Compound; Case; Theory; Remark; Result
aqueous cleavage of the Hf-O bond of Hf(OH)3-OSi(OH)3 (a cluster model of a silicate of Hf) by acid hydrolysis with H3O⁺; 3 additional explicit water molecules, 1 M etchant, hydrolysis; PBE0-D3(BJ)/SMD//B3LYP-D4; "this method missed its lab check; includes the metal's uptake of water; the metal may hold too few waters; forms with a further bridge, which can be much lower, were left out"; Gibbs energy of the transition state relative to the separated reactants (Hf-O breaks, 25 °C) 8.2 kJ/mol
aqueous-phase scission of the germanium–silicon bond in GeH2(SiH3)-SiH3 (a molecular model for SiGe) by the F⁻ ion; no additional explicit waters, 1 M etchant, direct pathway without adduct formation; DLPNO-CCSD(T)/CBS//B3LYP-D4 plus ωB97M-V/SMD solvation; "this method missed its lab check; no saddle was found, so a constrained structure stands in for it; with so few waters the separated reactants lie too high, so the etchant seems too reactive"; Gibbs energy of the transition state relative to the separated reactants (Ge-F forms and Ge-Si breaks, 25 °C) 102.6 kJ/mol
Ge-Si bond breaking by HF(aq) plus H3O⁺(aq) in SiGe modeled as a GeH2(OH)-SiH3 cluster; 3 extra explicit H2O, [preassociated etchant] = 1 M, direct route, no adduct; r²SCAN-D4/SMD//B3LYP-D4; this method missed its lab check; "Gibbs energy of the transition state relative to the separated reactants (Ge-F forms, Ge-Si breaks and 3 H transfers, 25 °C) 159.8 kJ/mol; Gibbs energy of the product complex relative to the separated reactants (25 °C) -13.5 kJ/mol"
the aqueous cleavage of the Si-Br bond of Si(SiH3)3-Br (a cluster model of silicon after a halogen's etch) by OH⁻; no further explicit waters, etchant at 1 mol/L, direct path with no adduct; DLPNO-CCSD(T)/CBS//B3LYP-D4 plus ωB97M-V/SMD solvation; "this method missed its lab check; no saddle was found, so a constrained structure stands in for it; with so few waters the separated reactants lie too high, so the etchant seems too reactive"; Gibbs energy of the transition state relative to the separated reactants (Si-O forms and Si-Br breaks, 25 °C) 20.9 kJ/mol
oxidation of the Si–H bond in the silicon cluster model Si(SiH3)3–H by aqueous H2O2; one-step oxidation at an etchant concentration of 1 mol/L, without further explicit waters; ωB97M-V/SMD//B3LYP-D4; "this method missed its lab check; a closed shell was kept, though an open one is lower; probably too high, as this functional overestimates saddles with a long O-O bond"; Gibbs energy of the transition state relative to the separated reactants (Si-O forms, H-O forms, Si-H breaks, O-O breaks and H transfer, 25 °C) 185.0 kJ/mol
aqueous cleavage of the Ge-O bond of Ge(GeH3)3-OGeH3 (a cluster model of germanium's native oxide) by H2O2 (keeping its O-O bond); extra explicit H2O: 3, etchant: 1 mol/L, pathway: direct, no adduct; PBE0-D3(BJ)/SMD//B3LYP-D4; "this method missed its lab check; no saddle was found, so a constrained structure stands in for it"; Gibbs energy of the transition state relative to the separated reactants (Ge-O forms and Ge-O breaks, 25 °C) 109.0 kJ/mol
the aqueous cleavage of the Si-Br bond of Si(SiH3)3-Br (a cluster model of silicon after a halogen's etch) by F⁻; no further explicit waters, etchant at 1 mol/L, direct path with no adduct; PBE0-D3(BJ)/SMD//B3LYP-D4; "this method missed its lab check; no saddle was found, so a constrained structure stands in for it; with so few waters the separated reactants lie too high, so the etchant seems too reactive"; Gibbs energy of the transition state relative to the separated reactants (Si-F forms and Si-Br breaks, 25 °C) 22.9 kJ/mol
the aqueous cleavage of the Y-O bond of Y(OH)F(H2O)-OY(OH)2(H2O) (a cluster model of Y2O3) by water; 3 further explicit waters, in pure water, hydrolysis; PBE0-D3(BJ)/SMD//B3LYP-D4; "this method missed its lab check; includes the metal's uptake of water; the metal may hold too few waters; forms with a further bridge, which can be much lower, were left out"; "Gibbs energy of the transition state relative to the separated reactants (Y-O breaks, 25 °C) -28.3 kJ/mol; Gibbs energy of the product complex relative to the separated reactants (25 °C) -43.2 kJ/mol"
scission by aqueous OH⁻ of the Ti–N bond in a TiF3-NHTi(OH)3 cluster modeling the oxidized surface of titanium nitride; 3 additional explicit water molecules, 1 M etchant, hydrolysis; r²SCAN-D4/SMD//B3LYP-D4; "this method missed its lab check; no saddle was found, so a constrained structure stands in for it; includes the metal's uptake of water; the metal may hold too few waters; forms with a further bridge, which can be much lower, were left out"; Gibbs energy of the transition state relative to the separated reactants (Ti-N breaks, 25 °C) -115.7 kJ/mol
Ti-O bond breaking by H2O, with assistance from NH3, in the water-solvated Ti(OH)3-OTi(OH)3 cluster model of TiO2; 3 additional explicit water molecules, 1 M etchant, hydrolysis; ωB97M-V/C-PCM//B3LYP-D4; "this method missed its lab check; includes the metal's uptake of water; the metal may hold too few waters; forms with a further bridge, which can be much lower, were left out"; Gibbs energy of the transition state relative to the separated reactants (Ti-O breaks, 25 °C) 18.7 kJ/mol
cleavage of the Si–Cl bond in the Si(SiH3)3–Cl cluster model of halogen-etched silicon by OH⁻ in aqueous solution; extra explicit H2O: 2, etchant: 1 mol/L, pathway: direct, no adduct; ωB97M-V/C-PCM//B3LYP-D4; "this method missed its lab check; no saddle was found, so a constrained structure stands in for it"; Gibbs energy of the transition state relative to the separated reactants (Si-O forms, Si-Cl breaks and H transfer, 25 °C) 33.5 kJ/mol
the aqueous cleavage of the Ge-Si bond of GeH(SiH3)(OH)-SiH3 (a cluster model of SiGe) by acid hydrolysis with H3O⁺; 3 further explicit waters, etchant at 1 mol/L, direct path with no adduct; ωB97M-V/C-PCM//B3LYP-D4; "this method missed its lab check; a structure keeps a stray imaginary mode; probably too high, as the hydronium must stay beside the bond"; Gibbs energy of the transition state relative to the separated reactants (Ge-O forms, Ge-Si breaks and H transfer, 25 °C) 196.1 kJ/mol